r2SCAN meta-GGA predicts that Sc6Pt5In (Cmmm) has a mean Bader basin volume (Sc) of 10.5 Å³, a mean Bader basin volume (Pt) of 27.1 Å³ and a mean Bader basin volume (In) of 22.5 Å³.